First-principles data

| compound | system | functional | remark | Hf 4f7/2 CLS relative to the substrate component [eV] |
|---|---|---|---|---|
| hydroxylated monoclinic HfO2(-111), with 2.3 terminal OH and 2.3 bridging OH per nm² | surface Hf atom (bonded to 6 O, and to N of the adsorbate; 1.5 Å below the adsorbate-free surface's top heavy atom) beside intact adsorbed HNEt2, coverage 0.76 per nm² | HSE06 ΔSCF on r2SCAN+rVV10 geometries | its lab check passed, but had no case like this; less sure for a transition metal in a compound | 0.19 |